With HSE06, we obtain for a (11-20) surface slab of Ti2GaN (about 9 Å thick, orientation given in the ordered crystal's axes, with hafnium in place of the outermost titanium) a magnetic moment per atom of 0.07 Bohr magnetons per atom.

With PBEsol, we obtain for ordered Sn0.5Si3.5C in Cm a D(E) averaged from about 0.4 eV below to about 0.4 eV above EF of 0.089 states/eV per atom.

Calculations on InAu2Sb in Pmma with PBEsol yield an average volume per atom of 22.5 Å^3/atom.

With HSE06, we obtain for LiCe2O3H(100) in Immm (6.9 Å thick layer) (remark: doubtful) a theoretical Eg of 0.36 eV.

With rev-vdW-DF2, we obtain for Ca2Pd6As3(10-10) in P-62m (6.3 Å thick layer) (remark: doubtful: it includes the strain energy of another functional's geometry) a surface energy γ of 1.12 J/m^2.

Calculations on Ag substituting for Fe (site 1 of 6) in Fe6CoNi3 in P4mm (8.33% Ag) with PBEsol (remark: doubtful: it relaxed to a cell whose proportions differ from the given one's by over 8%) yield a D(E) averaged from about 0.4 eV below to about 0.4 eV above EF of 1.057 states/eV per atom, a DOS spin polarization near EF of -28.65 %, a total spin magnetic moment of the cell of 34.57 μ_B and a maximum local spin moment of 2.724 μ_B.

Calculations on CoPd2 in I4/mmm with PBEsol yield a lowest ω_opt(Γ) (< 0 if imaginary) of 130.6 cm^-1.

Calculations on As_{Te} in ordered NbSe1.5Te0.5 in P-6m2 (sublattice concentration 1/6) with optB88-vdW yield a D(E) averaged from about 0.4 eV below to about 0.4 eV above EF of 0.785 states/eV per atom.